Within HSE06, Sn-site Ta adjacent to Sn-site Zn in rutile tin dioxide (charge-state-specific ground-state geometry) (remark: the supercell may bias an open shell's anisotropy; not checked against measurements) is found to have a defect level E(0/-1) − E_v, hydrostatic strain with ΔV/V₀ = -1.5% of 0.889 eV, a defect level E(0/-1) − E_v, hydrostatic strain with ΔV/V₀ = +1.5% of 0.907 eV, a thermodynamic transition level ε(0/-1) relative to the valence band maximum under -2% biaxial strain in the (001) plane of 0.874 eV, a thermodynamic transition level ε(0/-1) relative to the valence band maximum under +2% biaxial strain in the (001) plane of 0.927 eV, a defect level E(0/-1) − E_v in the most stable orientation, uniaxially stressed along [100] to -1% strain of 0.899 eV and a defect level E(0/-1) − E_v in the most stable orientation, uniaxially stressed along [100] to +1% strain of 0.903 eV.
Sc on Hf's site next to Si on Hf's site in HfO2 [Pca21] (in its lowest form at each charge) was studied in HSE06 (remark: the pair may not be bound; the supercell may bias an open shell's anisotropy; not checked against measurements), where its defect level E(-2/-3) − E_v, hydrostatic strain with ΔV/V₀ = -1.5% equals 5.386 eV, its defect level E(-2/-3) − E_v, hydrostatic strain with ΔV/V₀ = +1.5% equals 5.156 eV, its thermodynamic transition level ε(-2/-3) relative to the valence band maximum under -2% biaxial strain in the (001) plane equals 5.552 eV, its thermodynamic transition level ε(-2/-3) relative to the valence band maximum under +2% biaxial strain in the (001) plane equals 4.967 eV, its thermodynamic transition level ε(-2/-3) relative to the valence band maximum, uniaxial stress along [100] giving -1% strain equals 5.290 eV and its thermodynamic transition level ε(-2/-3) relative to the valence band maximum, uniaxial stress along [100] giving +1% strain equals 5.229 eV.
Within HSE06, a substitutional Al impurity adjacent to the C self-interstitial in cubic diamond (carbon) (charge-state-specific ground-state geometry) (remark: the spin is unsure) is found to have a defect level E(-1/-2) − E_v, hydrostatic strain with ΔV/V₀ = -1.5% of 3.981 eV, a defect level E(-1/-2) − E_v, hydrostatic strain with ΔV/V₀ = +1.5% of 3.975 eV, a (-1/-2) transition level above the valence band maximum under -2% biaxial (001) in-plane strain, for the lowest-energy orientation of 3.717 eV, a (-1/-2) transition level above the valence band maximum under +2% biaxial (001) in-plane strain, for the lowest-energy orientation of 3.694 eV, a defect level E(-1/-2) − E_v in the most stable orientation, uniaxially stressed along [110] to -1% strain of 3.868 eV and a defect level E(-1/-2) − E_v in the most stable orientation, uniaxially stressed along [110] to +1% strain of 3.893 eV.
Within HSE06, a substitutional Au impurity adjacent to F in an interstitial position in diamond cubic silicon (charge-state-specific ground-state geometry) (remark: the spin is unsure) is found to have a defect level E(+1/0) − E_v, hydrostatic strain with ΔV/V₀ = -1.5% of 0.406 eV, a defect level E(+1/0) − E_v, hydrostatic strain with ΔV/V₀ = +1.5% of 0.385 eV, a defect level E(+1/0) − E_v in the most stable orientation, uniaxially stressed along [110] to -1% strain of 0.366 eV and a defect level E(+1/0) − E_v in the most stable orientation, uniaxially stressed along [110] to +1% strain of 0.361 eV.
Al-site Ga adjacent to Al-site Hf in corundum (alumina) (charge-state-specific ground-state geometry) was studied in HSE06 (remark: not checked against measurements), where its defect level E(+1/-1) − E_v, hydrostatic strain with ΔV/V₀ = -1.5% equals 6.322 eV, its defect level E(+1/-1) − E_v, hydrostatic strain with ΔV/V₀ = +1.5% equals 6.115 eV, its thermodynamic transition level ε(+1/-1) relative to the valence band maximum under -2% biaxial strain in the (001) plane equals 6.414 eV, its thermodynamic transition level ε(+1/-1) relative to the valence band maximum under +2% biaxial strain in the (001) plane equals 5.794 eV, its thermodynamic transition level ε(+1/-1) relative to the valence band maximum, uniaxial stress along [100] giving -1% strain equals 6.252 eV and its thermodynamic transition level ε(+1/-1) relative to the valence band maximum, uniaxial stress along [100] giving +1% strain equals 6.143 eV.
O-site C adjacent to Zr-site Mg in monoclinic zirconia [P21/c, #14] (charge-state-specific ground-state geometry) was studied in HSE06 (remark: its two charges lie on unlike sites or axes; not checked against measurements), where its defect level E(+4/+2) − E_v, hydrostatic strain with ΔV/V₀ = -1.5% equals 2.539 eV, its defect level E(+4/+2) − E_v, hydrostatic strain with ΔV/V₀ = +1.5% equals 2.755 eV, its thermodynamic transition level ε(+4/+2) relative to the valence band maximum under -2% biaxial strain in the (001) plane equals 2.666 eV, its thermodynamic transition level ε(+4/+2) relative to the valence band maximum under +2% biaxial strain in the (001) plane equals 2.755 eV, its thermodynamic transition level ε(+4/+2) relative to the valence band maximum, uniaxial stress along [100] giving -1% strain equals 2.656 eV and its thermodynamic transition level ε(+4/+2) relative to the valence band maximum, uniaxial stress along [100] giving +1% strain equals 2.632 eV.
O-site N adjacent to Si-site Zr in alpha-quartz silica (charge-state-specific ground-state geometry) was studied in HSE06 (remark: the supercell may bias an open shell's anisotropy; depends on the cell's size; not checked against measurements), where its defect level E(+2/+1) − E_v, hydrostatic strain with ΔV/V₀ = -1.5% equals 1.529 eV, its defect level E(+2/+1) − E_v, hydrostatic strain with ΔV/V₀ = +1.5% equals 1.462 eV, its thermodynamic transition level ε(+2/+1) relative to the valence band maximum under -2% biaxial strain in the (001) plane equals 1.588 eV, its thermodynamic transition level ε(+2/+1) relative to the valence band maximum under +2% biaxial strain in the (001) plane equals 1.388 eV, its defect level E(+2/+1) − E_v in the most stable orientation, uniaxially stressed along [100] to -1% strain equals 1.528 eV and its defect level E(+2/+1) − E_v in the most stable orientation, uniaxially stressed along [100] to +1% strain equals 1.474 eV.
N-site C adjacent to Al-site Ca in 2H-aluminum nitride (charge-state-specific ground-state geometry) was studied in HSE06 (remark: the pair may not be bound; not checked against measurements), where its defect level E(-1/-2) − E_v, hydrostatic strain with ΔV/V₀ = -1.5% equals 3.300 eV, its defect level E(-1/-2) − E_v, hydrostatic strain with ΔV/V₀ = +1.5% equals 3.251 eV, its thermodynamic transition level ε(-1/-2) relative to the valence band maximum under -2% biaxial strain in the (001) plane equals 3.590 eV, its thermodynamic transition level ε(-1/-2) relative to the valence band maximum under +2% biaxial strain in the (001) plane equals 2.959 eV, its defect level E(-1/-2) − E_v in the most stable orientation, uniaxially stressed along [100] to -1% strain equals 3.336 eV and its defect level E(-1/-2) − E_v in the most stable orientation, uniaxially stressed along [100] to +1% strain equals 3.217 eV.